Simulation summary

[r2SCAN+rVV10] initially bare α-MoO3(010), after adsorbing 3.1 HF per nm², reaction HF(g) → HF(surface, split or whole), 1.29 nm² cell (remark: not checked against measurements; the slab may be too thin): average reaction energy from zero to this coverage = -0.44 eV, mean energy change of the reaction on going from 1.5 nm⁻² to this coverage = -0.51 eV
[r2SCAN+rVV10] α-cristobalite SiO₂(101) surface with 4.9 single silanol groups per nm², O atom (in ClH2OSi; bonded to H and Si; accepting an H bond from O, donating an H bond to O) of the adsorbed product of the step O-SiHCl2* + H2O → O-SiHCl(OH)* + HCl (earlier: SiHCl3 binds at O-H and loses Cl as HCl), θ = 0.61 nm⁻² (remark: the product may have lower forms): r(O-H) = 0.98 angstrom, r(O-Si) = 1.63 angstrom, H-bond distance as acceptor, measured to the H on the donor O = 1.86 angstrom, H···acceptor distance of the hydrogen bond donated to O = 1.88 angstrom, height h above the top non-H atom of the adsorbate-free slab = 1.1 angstrom
[RPBE//r2SCAN+rVV10] bare Al(110) following sulfur adsorption, 8.9 × 10¹⁴ cm⁻² S added, reaction S(g) → S(surface), lateral cell area of 0.90 nm² (remark: r2SCAN+rVV10 missed its lab check; a rebuilt layer, which a real surface needn't reach): average reaction energy from zero to this coverage = -4.48 eV
[B3LYP-D4/C-PCM] the first transition state in the aqueous cleavage of the Si-F bond of Si(OH)3-F by water (helped by NH4⁺), 3 further explicit waters, etchant at 1 mol/L, associative path; at this point: Si-O forms: Si–F distance to the leaving group = 1.635 angstrom, imaginary frequency (absolute value) = 61 cm-1, r(Si–O, forming) = 2.380 angstrom, angle between the forming bond and the leaving-group bond = 178 degrees